First-principles data

crystal	system	functional	remark	result
surface reaction MoO2I(a) → MoO2(a) + I(a) on the Si termination of hexagonal MoSi2(10-11)	-	harmonic transition-state theory on optB88-vdW//rev-vdW-DF2	the same calculation in rev-vdW-DF2 missed its lab check on barriers; the surface itself rearranges; the barrier may be too low, as DFT didn't follow the whole path	lg(k_rev/s⁻¹) at 300 °C, site-normalised, unit coverages 4.4
the reaction Ru(CO)5* + O* → Ru(CO)4* + CO2* on Ru(0001)	-	harmonic transition-state theory on r²SCAN+rVV10//rev-vdW-DF2	the same calculation in rev-vdW-DF2 missed its lab check on barriers; only an estimate, as no saddle converged; a reactant or product has no intact minimum	lg(k_rev/s⁻¹) at 300 °C, site-normalised, unit coverages 0.2
elementary step AlH(CH3)2Cl* + TiCl3* → Ti(CH3)Cl3* + AlH(CH3)Cl* on the Al-terminated (110) surface of γ-TiAl	-	harmonic transition-state theory on r²SCAN+rVV10//rev-vdW-DF2	the same calculation in rev-vdW-DF2 missed its lab check on barriers; the slab's lower magnetic state isn't used	lg(k_rev/s⁻¹) at 300 °C, site-normalised, unit coverages 3.5
SiI3N(CH3)2_ads → SiI2N(CH3)2_ads + I_ads on silicon-terminated TaSi2(10-12)	-	harmonic transition-state theory on rev-vdW-DF2	this method missed its lab check on barriers; the surface itself rearranges	lg(k_rev/s⁻¹) at 300 °C, site-normalised, unit coverages -3.7
surface reaction CH3C(CH2)NCHCNC(a) → CH3C(CH2)NCHC(a) + CN(a) over Ni-terminated Ni2Si(100) (δ phase, axes b < a < c)	-	harmonic transition-state theory on optB88-vdW//rev-vdW-DF2	the same calculation in rev-vdW-DF2 missed its lab check on barriers; the surface itself rearranges	lg(k_rev/s⁻¹) at 300 °C, site-normalised, unit coverages 1.5
Si2H6(ads) → SiH3SiH2(ads) + H(ads) on Mo(110) at a (CH3)3CN precoverage of 1.7 nm⁻²	1.75 nm² of surface per periodic cell	harmonic transition-state theory on r²SCAN+rVV10//rev-vdW-DF2	the same calculation in rev-vdW-DF2 missed its lab check on clean surfaces' barriers; the saddle is mainly another motion than the bond's breaking	lg(k_rev/s⁻¹) at 300 °C, site-normalised, unit coverages -16.4; log10 of the reactive sticking coefficient at 300 °C, neglecting site blocking by the layer -1.2
SiHI3(a) → SiHI2(a) + I(a) step on the C49-TiSi2(021) slab terminated by Si (bulk cell with a < c < b)	-	harmonic transition-state theory on r²SCAN+rVV10//rev-vdW-DF2	the same calculation in rev-vdW-DF2 missed its lab check on barriers; the surface itself rearranges; the saddle is mainly another motion than the bond's breaking	lg(k_rev/s⁻¹) at 300 °C, site-normalised, unit coverages -4.5
reaction TaCl5* + AlI3* → AlClI3* + TaCl4* on the Al-terminated Al3Ta(110) surface	-	harmonic transition-state theory on rev-vdW-DF2	this method missed its lab check on barriers; a bond is so stretched that an adsorbate may be little more than its pieces; the program warned about an electronic state; the path may rise further; a much lower path may exist; only an estimate, as no saddle converged; further bonds break past the saddle	lg(k_rev/s⁻¹) at 300 °C, site-normalised, unit coverages -3.3
reaction SiCl* + H* → HCl* + Si* on Co/Si-terminated CoSi(100) precovered with 16.2 Si per nm²	1.17 nm² of surface per periodic cell	harmonic transition-state theory on RPBE//rev-vdW-DF2	the surface itself rearranges; the layer rearranges into a lower form than its reference; the barrier may be far too high, as the path may not begin at the reactant's lowest pose; the layer is metastable	lg(k_rev/s⁻¹) at 300 °C, site-normalised, unit coverages 4.4
CO(ads) → C(ads) + O(ads) on NiSi(111) with Ni/Si termination	-	harmonic transition-state theory on RPBE//rev-vdW-DF2	the surface itself rearranges	lg(k_rev/s⁻¹) at 300 °C, site-normalised, unit coverages -4.8
cleavage of hydrogen from surface-bound Ti(CH3)2, with Ti(CH2)(CH3) and H both staying adsorbed, on Al3Ti(110) terminated by aluminum	-	harmonic transition-state theory on r²SCAN+rVV10//rev-vdW-DF2	the same calculation in rev-vdW-DF2 missed its lab check on barriers; may include the slab's own magnetism; the barrier may be too low, as DFT didn't follow the whole path	lg(k_rev/s⁻¹) at 300 °C, site-normalised, unit coverages 7.6
the reaction Mo(HI)NI* → MoNI* + HI* on Mo/N-terminated β-Mo2N(001)	-	harmonic transition-state theory on RPBE//rev-vdW-DF2	no saddle, and the path may rise further; a reactant or product has no intact minimum	lg(k_rev/s⁻¹) at 300 °C, site-normalised, unit coverages 7.3
surface reaction NH3(ads) + O(ads) → NH2(ads) + OH(ads) on N/Ti-terminated TiN(100)	-	harmonic transition-state theory on rev-vdW-DF2	this method missed its lab check on barriers; no saddle was found on the path	lg(k_rev/s⁻¹) at 300 °C, site-normalised, unit coverages 13.1
Langmuir–Hinshelwood step NH3* + Cl* → NH2* + HCl* on the Si termination of RhSi(011) (structure type MnP, lattice constants b < a < c)	-	harmonic transition-state theory on rev-vdW-DF2	this method missed its lab check on barriers	lg(k_rev/s⁻¹) at 300 °C, site-normalised, unit coverages 12.4
the reaction SiH2Cl* → SiH2* + Cl* on Rh(211)	-	harmonic transition-state theory on r²SCAN+rVV10//rev-vdW-DF2	the same calculation in rev-vdW-DF2 missed its lab check on barriers; the slab's lower magnetic state isn't used	lg(k_rev/s⁻¹) at 300 °C, site-normalised, unit coverages 5.6
reaction HCl* → Cl* + H* on Al-terminated θ-CuAl2(001) precovered with 5.5 Cl per nm²	1.46 nm² of surface per periodic cell	harmonic transition-state theory on optB88-vdW//rev-vdW-DF2	the same calculation in rev-vdW-DF2 missed its lab check on clean surfaces' barriers	lg(k_rev/s⁻¹) at 300 °C, site-normalised, unit coverages 2.6
bond scission in SiClI3* yielding SiClI2* + I* on Si-terminated TiSi(210) (axes chosen so that b < c < a)	-	harmonic transition-state theory on RPBE//rev-vdW-DF2	it probably has a faster way to split	lg(k_rev/s⁻¹) at 300 °C, site-normalised, unit coverages 3.9; log10 of the reaction probability per incident gas molecule at 300 °C -0.6
Al(N(CH3)2)2(Cp)* → Al(N(CH3)2)(Cp)* + N(CH3)2* on the Al/Co-terminated CoAl(110) surface	-	harmonic transition-state theory on RPBE//rev-vdW-DF2	-	lg(k_rev/s⁻¹) at 300 °C, site-normalised, unit coverages 5.6; log10 of the reaction probability per incident gas molecule at 300 °C -4.8
surface reaction SiI2* → SiI* + I* on the Si-terminated IrSi(011) surface (axes b < a < c)	-	harmonic transition-state theory on r²SCAN+rVV10//rev-vdW-DF2	the same calculation in rev-vdW-DF2 missed its lab check on barriers; an adsorbate has partly split	lg(k_rev/s⁻¹) at 300 °C, site-normalised, unit coverages 10.4
reaction PtCl2(CO)2* + Si* → PtCl(CO)2* + SiCl* on Si-terminated PtSi(011) (axes b < a < c)	-	harmonic transition-state theory on RPBE//rev-vdW-DF2	a bond is so stretched that an adsorbate may be little more than its pieces; the saddle has no imaginary mode on a rigid slab	lg(k_rev/s⁻¹) at 300 °C, site-normalised, unit coverages -3.6
reaction Si(CH3)3(N(C(CH3)(NCH3))(CH3))* → Me-amd* + Si(CH3)3* on Ir(111)	Me-amd: N,N'-dimethylacetamidinate	harmonic transition-state theory on RPBE//rev-vdW-DF2	-	lg(k_rev/s⁻¹) at 300 °C, site-normalised, unit coverages -9.7; log10 of the reaction probability per incident gas molecule at 300 °C -22.1
Nb(CH3)2* + H* -> Nb(CH3)* + CH4* step on the Si-terminated NbSi2(10-12) slab	-	harmonic transition-state theory on optB88-vdW//rev-vdW-DF2	the same calculation in rev-vdW-DF2 missed its lab check on barriers; the surface itself rearranges; the saddle is only one stage's, and another may be higher; the path may not begin at the reactant's pose; DFT didn't follow the whole path	lg(k_rev/s⁻¹) at 300 °C, site-normalised, unit coverages 1.1
reaction Al(CH3)2(Cp)* → Al(CH3)2* + (Cp)* on Al/Ni-terminated NiAl(110)	-	harmonic transition-state theory on RPBE//rev-vdW-DF2	no saddle was found on the path	lg(k_rev/s⁻¹) at 300 °C, site-normalised, unit coverages 8.3; log10 of the reaction probability per incident gas molecule at 300 °C -10.5
splitting of surface-bound WO into adsorbed tungsten and oxygen atoms on Si-terminated tetragonal WSi2(112)	-	harmonic transition-state theory on r²SCAN+rVV10//rev-vdW-DF2	the same calculation in rev-vdW-DF2 missed its lab check on barriers; the surface itself rearranges; the saddle has no imaginary mode on a rigid slab; a much lower path may exist	lg(k_rev/s⁻¹) at 300 °C, site-normalised, unit coverages 5.2
reaction HCl* → Cl* + H* on Si-terminated CoSi2(111) precovered with 5.4 SiCl per nm²	1.12 nm² of surface per periodic cell	harmonic transition-state theory on RPBE//rev-vdW-DF2	-	lg(k_rev/s⁻¹) at 300 °C, site-normalised, unit coverages 7.5; log10 of the reactive sticking coefficient at 300 °C, neglecting site blocking by the layer -5.6
reaction Al(CH3)3Cl* + RuCl3* → Al(CH3)2Cl* + Ru(CH3)Cl3* on the Al-terminated RuAl(100) surface	-	harmonic transition-state theory on optB88-vdW//rev-vdW-DF2	the same calculation in rev-vdW-DF2 missed its lab check on barriers; close to its periodic image, so may depend on the cell's size; the barrier may be far too high, as the path may not begin at the reactant's lowest pose; only an estimate, as no saddle converged	lg(k_rev/s⁻¹) at 300 °C, site-normalised, unit coverages -1.0
reaction Ni(NO)* → Ni* + NO* on Si-terminated NiSi2(111)	-	harmonic transition-state theory on optB88-vdW//rev-vdW-DF2	the same calculation in rev-vdW-DF2 missed its lab check on barriers; the surface itself rearranges; a lower minimum than the products' lies just after the saddle	lg(k_rev/s⁻¹) at 300 °C, site-normalised, unit coverages 6.9